compound; system; method; Mo–Si bond length of the newly formed bond in the product [Å]
Si(100)-(2×1) with H-Si-Si-H surface dimers (one H per dimer atom); reaction Si-H* + MoCp2H2 → Si-MoH(C5H5)2* + H2 (MoCp2H2 = bis(cyclopentadienyl)dihydridomolybdenum), 1.18 nm² supercell; r2SCAN+rVV10; 2.58